Computed values

Crystal & Symmetry & System & Method & Vacuum work function [eV] \\
\hline
VZr₂Si₂ (100) & P4/mbm, No. 127 & - & r²SCAN & 3.83 \\
Ga₂Rh₂Ca (001) & I4/mmm, No. 139 & - & r²SCAN & 2.61 \\
Ga₃Ta₂Zr₃C (310) & Cmcm, No. 63 & - & r²SCAN & 4.67 \\
NiZrSi₂ (101) & P4/nmm, No. 129 & - & r²SCAN & 4.83 \\
AlRuLu₂ (210) & Fm3̄m, No. 225 & - & r²SCAN & 3.31 \\
Mn₂P (210) & Pnma, No. 62 & - & r²SCAN & 4.33 \\
TaW3Ir4Pt4 & C2/m & (10-1) surface & r²SCAN & 5.18 \\
Hg₂Pd₆Ta₃ (001) & Pmmn, No. 59 & - & r2SCAN+rVV10 & 4.26 \\